DFT results

Within LDA, AgGaP2S6 (C2) (remark: doubtful: it includes the strain energy of another functional's geometry) is found to have an enthalpy of formation of -0.43 eV/atom.